At the HISS level, a Si dangling bond (backed by three C) near the interface of SiO2 on 4H-SiC(11-20) (0.8 Å into the 4H-SiC from interface 2, total charge +1, reaction: Si-H + H on an anion → bare Si + H2) (remark: one path at one site in one model; the H2 is bound to the site; the same calculation in HSE06 missed its lab check) shows an energy of the initial state relative to the neutral dangling bond alone, H2 in the gas and a hole at the valence edge of 4H-SiC of -2.72 eV, an energy of the transition state relative to the neutral dangling bond alone, H2 in the gas and a hole at the valence edge of 4H-SiC of -1.58 eV and an energy of the final state relative to the neutral dangling bond alone, H2 in the gas and a hole at the valence edge of 4H-SiC of -1.77 eV.